crystal & space group & method & magnetic moment [Bohr magnetons per atom] \\
\hline
intermetallic Ti$_4$Rh$_3$Pd & #51 & r2SCAN & 0.0 \\
silver aluminum fluoride Ag$_3$AlF$_8$ & #1 & r2SCAN & 0.0 \\
barium chromium hafnium oxide Ba$_3$CrHf$_2$O$_9$ & #12 & r2SCAN+U & 0.0 \\
Zr2V3Mn & R-3m & r2SCAN & 0.3 \\
intermetallic Mn$_2$Au$_6$In & #12 & r2SCAN & 1.0 \\
lithium lanthanum manganese selenide LiLa$_2$MnSe$_5$ & #36 & r2SCAN & 0.0 \\
potassium manganese bromide KMnBr$_3$ & #62 & r2SCAN+U+rVV10 & 0.0 \\
strontium nickel germanide Sr$_2$Ni$_9$Ge & #65 & r2SCAN & 0.2 \\